{"compound": "PtPdNi2", "space_group": "Pmmm", "method": "DFT (PBEsol)", "calculated band gap [eV]": 0.00}
{"compound": "Lu3InAl4O12", "space_group": "R3", "method": "SevenNet-l3i5 (machine-learned potential)", "volume [Å³/atom]": 10.4}
{"compound": "tetragonal ScV4N5 (scandium vanadium nitride)", "space_group": "P4/mmm", "system": "neutral N vacancy (Vac(N)) (3-fold site), 30-atom host supercell", "method": "DFT (PBE)", "density of states within about 0.4 eV of the Fermi level [states/eV per atom]": 0.631, "spin polarisation near the Fermi level [%]": 0.59, "net spin moment of the cell [μB]": 0.786, "largest spin moment on one atom [μB]": 0.345}
{"compound": "PdNiGeSi", "space_group": "Pmn21", "method": "MACE-MPA-0 (machine-learned potential)", "bulk modulus [GPa]": 138}